Calculated properties

* wurtzite GaN, Mn_Ga–Be_i, charge +2, spin 2, about Cs symmetry, nucleus: Ga with 4 N at 1.94 to 1.98 Å, 3.22 Å from the atom with the most spin: PBEsol on HSE06 geometries quadrupole coupling eQVzz/h of ⁶⁹Ga 7.89 MHz, net spin on the atom (in its Voronoi cell) 0.010 electrons
* monoclinic Ga2O3, Be_Ga–Be_Ga, charge -1, spin 1/2, on the Ga site with 4 O at a mean 1.84 Å and the Ga site with 4 O at a mean 1.84 Å, about Cs symmetry, nucleus: Ga with 4 O at 1.83 to 1.87 Å, 3.45 Å from the atom with the most spin, mean of 2 alike: DD-PBE0 on HSE06 geometries quadrupole coupling eQVzz/h of ⁶⁹Ga 18.5 MHz, net spin on the atom (in its Voronoi cell) -0.001 electrons